First-principles data

formula; case; method; remark; lowest eigenvalue of the in-plane strain tensor of the electrode matched to the film (tension positive) [%]; higher principal misfit strain in the electrode fitted to the film (+ tensile, − compressive) [%]
MFM capacitor at V = 0 (film: Pca21 Hf0.5Zr0.5O2 (001), both electrodes: WN (0001) with N termination); idealized single-domain stack with sharp interfaces, ordered alloy film of 8 cation planes, its in-plane lattice imposed on WN (NiAs prototype), polarization taken as the change from cubic fluorite; r2SCAN+rVV10; not checked against measurements; -7.2; 2.9
a shorted capacitor of wurtzite GaN (0001) between W-ended WN(0001) electrodes; 8 cation planes thick, NiAs-type WN strained to fit the film, single domain; r2SCAN+rVV10; not checked against measurements; -2.5; -2.5
shorted metal-ferroelectric-metal structure of Pca2_1 Hf0.5Zr0.5O2(111) with Ru(0001) as top and bottom electrodes; thickness: 8 cation planes, alloy: ordered, electrodes: hcp Ru strained to the film, model: abrupt single-domain, P reference: cubic fluorite; r2SCAN+rVV10; not checked against measurements; -0.1; 2.6
a shorted capacitor of polar (Pca21) Hf0.5Zr0.5O2 (001) between B-ended TiB2(0001) electrodes; 8 cation planes thick, ordered alloy, AlB2-type TiB2 strained to fit the film, abrupt single-domain model, polarization counted from cubic fluorite; r2SCAN+rVV10; not checked against measurements; -0.1; 0.2
shorted metal-ferroelectric-metal structure of Pca2_1 Hf0.5Zr0.5O2(001) with Mo(110) as top and bottom electrodes; single-domain ordered-alloy slab with 6 cation planes, bcc molybdenum strained to fit it, atomically abrupt interfaces, polarization measured from the cubic fluorite structure; r2SCAN+rVV10; not checked against measurements; 0.7; 2.6
polar o-phase (Pca21) Hf0.5Zr0.5O2(001) with RhAl(110) top and bottom contacts shorted together; idealized single-domain stack with sharp interfaces, ordered alloy film of 8 cation planes, its in-plane lattice imposed on RhAl (CsCl prototype), polarization taken as the change from cubic fluorite; r2SCAN+rVV10; not checked against measurements; 1.8; 3.6
ZrO2(001) thin-film capacitor (polar Pca21 phase, SrO-terminated SrVO3(001) electrodes, short-circuited); 8 cation planes thick, cubic perovskite SrVO3 strained to fit the film, abrupt single-domain model, polarization counted from cubic fluorite; r2SCAN+rVV10; not checked against measurements; -6.3; -2.5
a shorted capacitor of wurtzite AlN (0001) between Pt(111) electrodes; 10 cation planes thick, fcc Pt strained to fit the film, abrupt single-domain model; r2SCAN+rVV10; not checked against measurements; -3.5; -3.5
metal-ferroelectric-metal stack of (111)-oriented Pca2_1 HfO2 and Si-terminated NiSi2(111) at zero bias; thickness = 6 cation planes, misfit strain applied to the fluorite-type NiSi2 electrodes, abrupt interfaces and a single domain assumed, polarization w.r.t. nonpolar cubic fluorite; r2SCAN+rVV10; not checked against measurements; -6.5; -4.0
Mo(110)/w-AlN(0001)/Mo(110) capacitor in short circuit; single-domain slab with 8 cation planes, bcc molybdenum strained to fit it, atomically abrupt interfaces; r2SCAN+rVV10; not checked against measurements; -1.3; 0.8
tetragonal PbTiO3(001) thin film (space group P4mm) with vanadium (001) top and bottom electrodes shorted together; 16 cation planes thick, ending in TiO2 below and PbO above, bcc V strained to fit the film, abrupt single-domain model; r2SCAN+rVV10; not checked against measurements; -7.9; -7.9
tetragonal PbTiO3(001) thin film (space group P4mm) with rhodium (001) top and bottom electrodes shorted together; 17 cation planes thick, ending in TiO2, fcc Rh strained to fit the film, abrupt single-domain model; r2SCAN+rVV10; not checked against measurements; 2.2; 2.2
polar o-phase (Pca21) ZrO2(001) with WSi2(110) top and bottom contacts shorted together; 8 cation planes thick, tetragonal WSi2 strained to fit the film, abrupt single-domain model, polarization counted from cubic fluorite; r2SCAN+rVV10; not checked against measurements; -7.2; -2.4
tetragonal PbTiO3(001) thin film (space group P4mm) with platinum (001) top and bottom electrodes shorted together; 17 cation planes thick, ending in PbO, fcc Pt strained to fit the film, single domain; r2SCAN+rVV10; not checked against measurements; -1.4; -1.4
short-circuited capacitor of tetragonal P4mm KNbO3(001) with Rh-terminated RhAl(001) electrodes; ferroelectric thickness 17 cation layers, NbO2 terminal planes, CsCl-structure RhAl contacts strained to match the film, ideally abrupt interfaces, one domain; r2SCAN+rVV10; not checked against measurements; -5.6; -5.6
(0001)-oriented wurtzite Al0.67Sc0.33N between short-circuited nitrogen-terminated TiN(111) electrodes; film thickness 8 cation planes, less abundant cation ordered in zigzag chains, rock-salt-structured TiN strained in-plane to match the film, atomically sharp interfaces, single-domain state; r2SCAN+rVV10; not checked against measurements; -5.6; -5.1
a shorted capacitor of tetragonal (P4mm) KNbO3 (001) between Ag(001) electrodes; 17 cation planes thick, ending in NbO2, fcc Ag strained to fit the film, abrupt single-domain model; r2SCAN+rVV10; not checked against measurements; -2.8; -2.8
a shorted capacitor of polar (Pca21) Hf0.5Zr0.5O2 (001) between Si-ended WSi2(001) electrodes; 8 cation planes thick, ordered alloy, tetragonal WSi2 strained to fit the film, abrupt single-domain model, polarization counted from cubic fluorite; r2SCAN+rVV10; not checked against measurements; -0.6; 3.5
a shorted capacitor of wurtzite Al0.67Sc0.33N (0001) between Ru-ended RuAl(001) electrodes; 8 cation planes thick, ordered alloy with zigzag chains of the rarer cation, CsCl-type RuAl strained to fit the film, abrupt single-domain model; r2SCAN+rVV10; not checked against measurements; -5.5; -1.3
(0001)-oriented wurtzite Al0.67Sc0.33N between short-circuited nitrogen-terminated NbN(111) electrodes; film thickness 8 cation planes, less abundant cation ordered in zigzag chains, rock-salt-structured NbN strained in-plane to match the film, atomically sharp interfaces, single-domain state; r2SCAN+rVV10; not checked against measurements; 4.5; 5.0
(0001)-oriented wurtzite Al0.67Sc0.33N between short-circuited aluminum-terminated CoAl(001) electrodes; monodomain layer 8 cation planes thick, lower-fraction cation ordered into zigzag chains, abrupt junctions, CoAl (CsCl prototype) strained to be commensurate with the layer; r2SCAN+rVV10; not checked against measurements; 0.1; 4.5
MFM capacitor at V = 0 (film: Pca21 Hf0.5Zr0.5O2 (001), both electrodes: IrO2 (100) with O termination); 4 cation planes thick, ordered alloy, rutile IrO2 strained to fit the film, abrupt single-domain model, polarization counted from cubic fluorite; r2SCAN+rVV10; not checked against measurements; -4.7; -2.9
a shorted capacitor of polar (Pca21) HfO2 (001) between C-ended TaC(111) electrodes; 8 cation planes thick, rock-salt TaC strained to fit the film, single domain, polarization counted from cubic fluorite; r2SCAN+rVV10; not checked against measurements; -4.5; -4.3
shorted SrVO3(001)/PbTiO3(001)/SrVO3(001) MFM stack (tetragonal P4mm ferroelectric, VO2 electrode termination); PbO-terminated film of 17 cation planes, cubic perovskite SrVO3 electrodes coherently strained to the film, sharp interfaces, monodomain; r2SCAN+rVV10; not checked against measurements; 1.5; 1.5
shorted metal-ferroelectric-metal structure of Pca2_1 ZrO2(001) with Zr(0001) as top and bottom electrodes; hcp zirconium constrained to the film's in-plane cell, film 8 cationic layers thick, one domain, sharp interfaces, polarization defined against the cubic fluorite parent; r2SCAN+rVV10; not checked against measurements; -6.2; -6.0
a shorted capacitor of wurtzite AlN (0001) between Ir(001) electrodes; 8 cation planes thick, fcc Ir strained to fit the film, abrupt single-domain model; r2SCAN+rVV10; not checked against measurements; -1.3; -0.3
(0001)-oriented wurtzite Ga0.67Sc0.33N between short-circuited niobium-terminated NbN(111) electrodes; film thickness 8 cation planes, less abundant cation ordered in zigzag chains, rock-salt-structured NbN strained in-plane to match the film, atomically sharp interfaces, single-domain state; r2SCAN+rVV10; not checked against measurements; 6.2; 6.2
Cr(110)/w-GaN(0001)/Cr(110) capacitor in short circuit; 8 cation planes thick, bcc Cr strained to fit the film, single domain; r2SCAN+rVV10; not checked against measurements; -2.3; -0.3
slab of Pca2_1 ZrO2(111) in contact on both sides with the (111) surface of short-circuited copper electrodes; tFE = 6 cation layers, Cu (fcc) strained to the FE, abrupt interfaces, single domain, P referenced to Fm-3m fluorite; r2SCAN+rVV10; not checked against measurements; -5.3; -2.8
shorted metal-ferroelectric-metal structure of Pca2_1 ZrO2(001) with Nb(110) as top and bottom electrodes; 8-cation-layer film, bcc-Nb strained to the film lattice, abrupt monodomain model, polarization referenced to the cubic fluorite phase; r2SCAN+rVV10; not checked against measurements; -3.6; -1.8
wurtzite AlN(0001) thin film sandwiched between NbN(110) electrodes under short-circuit conditions; 8 cation layers, mismatch taken up by straining the rock-salt NbN, abrupt interfaces, no domain walls; r2SCAN+rVV10; not checked against measurements; -0.4; 1.7
short-circuited metal-insulator-metal stack of hexagonal wurtzite AlN(0001) with SrO-terminated SrVO3(001) on both sides; 8 cation planes thick, cubic perovskite SrVO3 strained to fit the film, single domain; r2SCAN+rVV10; not checked against measurements; -0.6; 3.3